{"formula": "sinoite (disilicon dinitride oxide)", "case": "H interstitial next to an O-on-N antisite defect, charge 0, C1 symmetry, atom: the defect's H, with 1 Si as neighbours", "xc": "r²SCAN", "Einstein frequency along the stiffest axis (all other atoms fixed) [cm^-1]": 2328, "ν̃_E (intermediate-stiffness axis, all other atoms fixed) [cm^-1]": 1044, "ν̃_E (softest axis, all other atoms fixed) [cm^-1]": 815}
{"formula": "monoclinic hafnium oxide", "sg": "#14", "case": "Mg on the Hf site next to C on the O site, charge 0, at a 3-fold site of O, C1 symmetry, atom: the defect's C, with 1 O, 3 Hf and 1 Mg as neighbours", "xc": "r²SCAN", "Einstein frequency along the stiffest axis (all other atoms fixed) [cm^-1]": 974, "ν̃_E (intermediate-stiffness axis, all other atoms fixed) [cm^-1]": 450, "ν̃_E (softest axis, all other atoms fixed) [cm^-1]": 345}
{"formula": "4H-silicon carbide", "case": "C self-interstitial next to Ga on the Si site, 4H polytype, charge -1, Cs symmetry, atom: the defect's C, with 1 C, 2 Si and 1 Ga as neighbours", "xc": "r²SCAN", "Einstein frequency along the stiffest axis (all other atoms fixed) [cm^-1]": 1213, "ν̃_E (intermediate-stiffness axis, all other atoms fixed) [cm^-1]": 693, "ν̃_E (softest axis, all other atoms fixed) [cm^-1]": 531}
{"formula": "h-boron nitride", "sg": "#194", "case": "H interstitial, at the measured lattice, charge +1, C3v symmetry, atom: the defect's H, with 1 N as neighbours", "xc": "r²SCAN", "Einstein frequency along the stiffest axis (all other atoms fixed) [cm^-1]": 3081, "ν̃_E (intermediate-stiffness axis, all other atoms fixed) [cm^-1]": 995, "ν̃_E (softest axis, all other atoms fixed) [cm^-1]": 992}
{"formula": "silicon", "case": "F interstitial next to Sb on a lattice site, charge 0, C3v symmetry, atom: the defect's F, with 1 Si as neighbours", "xc": "r²SCAN", "Einstein frequency along the stiffest axis (all other atoms fixed) [cm^-1]": 425, "ν̃_E (intermediate-stiffness axis, all other atoms fixed) [cm^-1]": 260, "ν̃_E (softest axis, all other atoms fixed) [cm^-1]": 258}
{"formula": "sapphire (alumina)", "case": "Si on the Al site next to C on the Al site, charge +2, C3 symmetry, atom: the defect's Si, with 6 O as neighbours", "xc": "r²SCAN", "Einstein frequency along the stiffest axis (all other atoms fixed) [cm^-1]": 530, "ν̃_E (intermediate-stiffness axis, all other atoms fixed) [cm^-1]": 530, "ν̃_E (softest axis, all other atoms fixed) [cm^-1]": 477}
{"formula": "gallium nitride", "case": "S on the N site next to Fe on the Ga site, charge +1, C3v symmetry, atom: the defect's S, with 3 Ga and 1 Fe as neighbours", "xc": "r²SCAN", "Einstein frequency along the stiffest axis (all other atoms fixed) [cm^-1]": 368, "ν̃_E (intermediate-stiffness axis, all other atoms fixed) [cm^-1]": 367, "ν̃_E (softest axis, all other atoms fixed) [cm^-1]": 366}
{"formula": "zinc oxide", "case": "H interstitial next to an O vacancy, charge +1, C3v symmetry, atom: the defect's H, with 3 Zn as neighbours", "xc": "r²SCAN", "remark": "the H fills the vacancy", "Einstein frequency along the stiffest axis (all other atoms fixed) [cm^-1]": 882, "ν̃_E (intermediate-stiffness axis, all other atoms fixed) [cm^-1]": 868, "ν̃_E (softest axis, all other atoms fixed) [cm^-1]": 688}
{"formula": "monoclinic zirconia", "case": "O self-interstitial next to Ti on the Zr site, charge +2, C1 symmetry, atom: the defect's O, with 2 O, 1 Ti and 1 Zr as neighbours", "xc": "r²SCAN", "Einstein frequency along the stiffest axis (all other atoms fixed) [cm^-1]": 644, "ν̃_E (intermediate-stiffness axis, all other atoms fixed) [cm^-1]": 513, "ν̃_E (softest axis, all other atoms fixed) [cm^-1]": 286}
{"formula": "magnesium oxide", "case": "H interstitial, charge +1, C3v symmetry, atom: the defect's H, with 1 O and 3 Mg as neighbours", "xc": "r²SCAN", "Einstein frequency along the stiffest axis (all other atoms fixed) [cm^-1]": 3345, "ν̃_E (intermediate-stiffness axis, all other atoms fixed) [cm^-1]": 1077, "ν̃_E (softest axis, all other atoms fixed) [cm^-1]": 1075}
{"formula": "aluminum arsenide", "case": "Si on the Al site next to O on the As site, charge +1, C3v symmetry, atom: the defect's Si, with 3 As as neighbours", "xc": "r²SCAN", "Einstein frequency along the stiffest axis (all other atoms fixed) [cm^-1]": 342, "ν̃_E (intermediate-stiffness axis, all other atoms fixed) [cm^-1]": 341, "ν̃_E (softest axis, all other atoms fixed) [cm^-1]": 225}
{"formula": "beta-silicon nitride", "case": "N vacancy next to C on the Si site, charge -2, C1 symmetry, atom: the defect's C, with 2 N and 1 Si as neighbours", "xc": "HSE06 at r²SCAN's lattice", "remark": "further local modes may be missing", "Einstein frequency along the stiffest axis (all other atoms fixed) [cm^-1]": 891}
{"formula": "tetragonal hafnium silicate", "sg": "#141", "case": "Hf vacancy next to F on the O site, charge -3, Cs symmetry, atom: the defect's F, with 1 Si and 1 Hf as neighbours", "xc": "r²SCAN", "Einstein frequency along the stiffest axis (all other atoms fixed) [cm^-1]": 667, "ν̃_E (intermediate-stiffness axis, all other atoms fixed) [cm^-1]": 292, "ν̃_E (softest axis, all other atoms fixed) [cm^-1]": 225}
{"formula": "α-quartz silica", "case": "N on the O site next to Al on the Si site, charge 0, C1 symmetry, atom: the defect's Al, with 3 O and 1 N as neighbours", "xc": "r²SCAN", "Einstein frequency along the stiffest axis (all other atoms fixed) [cm^-1]": 633, "ν̃_E (intermediate-stiffness axis, all other atoms fixed) [cm^-1]": 598, "ν̃_E (softest axis, all other atoms fixed) [cm^-1]": 401}
{"formula": "monoclinic IGZO", "sg": "#10", "case": "P on the O site, Ga and Zn ordered in rows, charge -1, Cs symmetry, atom: the defect's P, with 1 Zn and 3 In as neighbours", "xc": "RPBE at r²SCAN's lattice", "remark": "the structure may be metastable in r2SCAN", "Einstein frequency along the stiffest axis (all other atoms fixed) [cm^-1]": 491}
{"formula": "monoclinic gallium oxide", "case": "O self-interstitial, charge -2, Cs symmetry, atom: the defect's O, with 4 Ga and 3 O as neighbours", "xc": "PBEsol at r²SCAN's lattice", "largest wavenumber from the one-atom partial Hessian (rest of the 80-site supercell frozen, one k-point) [cm^-1]": 493}